First-principles data

- Os$_{5}$Ir$_{2}$B$_{7}$ in P$\bar{6}$m2, No. 187: r2SCAN, harmonic lowest optical phonon at Γ (negative if imaginary) by r2SCAN 56 cm⁻¹, highest phonon at Γ without the LO shift by r2SCAN 719 cm⁻¹, lowest phonon among the waves that double the cell (negative if imaginary) by r2SCAN 29 cm⁻¹, most imaginary phonon (negative, or 0 if there is none) by r2SCAN 0 cm⁻¹, top of the phonon spectrum by r2SCAN 724 cm⁻¹, mean phonon frequency by r2SCAN 374 cm⁻¹